With PET-OMat-S (machine-learned potential), we obtain for CaYPt2 [P4/mmm] (uniaxial strain ∥ [001]: -0.75%) a volume of 21.6 Å³ per atom. Calculations on Co2VSi2 [I4/mmm] with HSE12s yield a density of states within about 0.2 eV of the Fermi level of 0.329 states/eV per atom. Calculations on Ag3Cd [Pm-3m] with HSE12 (remark: doubtful: the k-mesh, or the interpolation on it, may be too coarse) yield a density of states within about 0.2 eV of the Fermi level of 0.266 states/eV per atom and a mean Fermi velocity of 13.23 10⁵ m/s. With r²SCAN, we obtain for ZnGa4P4S [R3m] (in the CdGa4P4S lattice) a mean distance to the nearest neighbour of 2.374 Å and a mean distance from the Zn site to its 4 nearest neighbours of 2.412 Å. With PET-OMat-S (machine-learned potential), we obtain for CeCuGe [P63/mmc] (+0.8% biaxial strain parallel to (0001)) an energy relative to the unstrained cell of 0.957 meV/atom and a mean in-plane stress, positive in tension of 0.926 GPa. Calculations on Sr3Ti2HfO9 [P-3m1] with PBEsol yield a mean electronic relative permittivity of 5.567, a long-wavelength refractive index (mean over directions) of 2.360 and a birefringence (extraordinary less ordinary index) of -0.005. Calculations on Ni2Ag2Zn [I4/mmm] with optB86b-vdW yield a density of states within about 0.2 eV of the Fermi level of 0.399 states/eV per atom. Calculations on Nb2PdC [R-3m] with SevenNet-0 (machine-learned potential) yield a bulk modulus of 202 GPa.